DFT results

## amorphous oxide with a metal composition of In:Ga:Zn = 2:1:3, O atom (of those within 4 Å) whose 1s level changes most at an O vacancy holding two H (charge 0)
r2SCAN ΔSCF results
remark: not checked against measurements; a learned potential made the glass
core-level O 1s binding-energy shift (relative to its element's mean in the defect-free film, mean over 7 sites): -0.02 eV
core-level O 1s binding-energy shift (relative to its element's mean in the defect-free film, lowest of 7 sites): -0.42 eV
core-level O 1s binding-energy shift (relative to its element's mean in the defect-free film, highest of 7 sites): 0.41 eV
scatter (1σ) of the core-level O 1s binding-energy shift (over 7 sites): 0.34 eV

## alpha-Al2O3 (R-3c), Y on Al's site next to interstitial H, charge -1, atom: O with 3 Al at 1.82 to 1.93 Å and 1 Y at 2.10 Å, 2.1 Å from the defect
HSE06 ΔSCF on r2SCAN geometries results
remark: such values missed their lab check
core-level O 1s binding-energy shift (relative to the perfect crystal): -0.84 eV

## chlorinated rutile TiO2(110), with 2.6 terminal Cl and 2.6 bridging Cl per nm², O atom (bonded to H and C, and to Ti of the surface; donating an H bond to Cl) of intact adsorbed EtOH, coverage 0.87 per nm²
r2SCAN ΔSCF on r2SCAN+rVV10 geometries results
remark: not checked against measurements
core-level O 1s binding-energy shift (relative to O bonded to H and C in gaseous EtOH): 0.39 eV
initial-state part of the O 1s shift (relative to O bonded to H and C in gaseous EtOH): 2.80 eV
final-state (screening) part of the O 1s shift (relative to O bonded to H and C in gaseous EtOH): -2.41 eV

## pristine (001) facet of m-HfO2, O atom (bonded to H and C, and to Hf of the surface; donating an H bond to O) of intact adsorbed HCOOH, surface coverage 0.95 nm⁻²
PBEsol ΔSCF on r2SCAN+rVV10 geometries results
remark: not checked against measurements; the surface is metastable, as it has a lower form; at best metastable, as a reacted form is lower; a bond of the surface opens
core-level O 1s binding-energy shift (relative to O bonded to H and C in gaseous HCOOH): -1.88 eV